- KV3O7 (C2/m): HSE theoretical VBM–CBM gap 1.86 eV
- K2CeTe3O12 (R-3m): HSE theoretical VBM–CBM gap 3.46 eV
- Sr2(O2)F2 (C2/m): an optimally tuned hybrid with spin-orbit coupling theoretical VBM–CBM gap 7.37 eV
- Sr16Al24AsO48Se3 (F-43m): HSE theoretical VBM–CBM gap 0.00 eV
- Y2SiTe (Cmcm): HSE theoretical VBM–CBM gap 0.00 eV
- Cd2SnSiP4 (I-4): HSE theoretical VBM–CBM gap 1.96 eV
- Cs12Ir3MoF28 (Immm): HSE theoretical VBM–CBM gap 0.41 eV
- Tl2CdBr2Cl2 (Ama2): HSE theoretical VBM–CBM gap 3.76 eV
- strontium gallate (P21/c): HSE theoretical VBM–CBM gap 4.92 eV [measured: SrGa2O4 (phase not stated): optical gap 4.7 eV (optical absorption)]
- barium arsenate (R-3m): HSE theoretical VBM–CBM gap 6.33 eV
- Ba2Mg(BO3)2 (R-3m): r²SCAN theoretical VBM–CBM gap 5.60 eV
- Zr3NiAs2 (Pnma): r²SCAN theoretical VBM–CBM gap 0.00 eV
- Ag3PbSe4 (I-42m): r²SCAN+rVV10 theoretical VBM–CBM gap 0.00 eV
- MgHg3S4 (P-43m): an optimally tuned hybrid with spin-orbit coupling theoretical VBM–CBM gap 1.58 eV
- Cd4TeS3 (I-42m): HSE theoretical VBM–CBM gap 1.82 eV
- AuInSe2 (I-42m): HSE theoretical VBM–CBM gap 2.33 eV